Simulation summary

Formula & Symmetry & System & Theory & Remark & Surface energy [J/m²] \\
\hline
ScV$_2$Ga$_4$ intermetallic & I4/mmm, #139 & (101) slab, slab thickness = 12.0 Å & LDA & doubtful: it includes the strain energy of another functional's geometry & 1.9 \\
titanium tantalum boride TiTaB$_3$ & Cmcm, #63 & (001) slab, slab thickness = 10.7 Å & HSE06 & doubtful: it includes the strain energy of another functional's geometry & 4.0 \\